DFT results

Compound & Symmetry & Method & N(E) within ~0.4 eV of EF [states/eV per atom] \\
\hline
NiSi2 (nickel disilicide) & Fm-3m, no. 225 & DFT (PBE) & 0.280 \\
PbSiGe2 & Pmm2, no. 25 & DFT (PBE) & 0.101 \\